orthorhombic ordered VW<sub>0.5</sub>Mo<sub>0.5</sub>S<sub>4</sub> (No. 25)
functional: LDA
remark: doubtful
electronic DOS in a window of about ±0.4 eV centered on the Fermi energy: 0.458 states/eV per atom

1T-PtSe<sub>2</sub>
functional: rev-vdW-DF2
remark: without LO-TO splitting
highest phonon wavenumber at q = 0 (without LO–TO splitting): 220 cm-1